compound, case, method, B-O distance (bond to the leaving group) [Å]
the second intermediate in the aqueous cleavage of the B-O bond of B(OH)F-OSi(OH)3 (a cluster model of borosilicate glass) by HF2⁻ with NH4⁺, "3 further explicit waters, etchant at 1 mol/L, its parts already together, associative path; at this point: adduct", B3LYP-D4/C-PCM, 1.559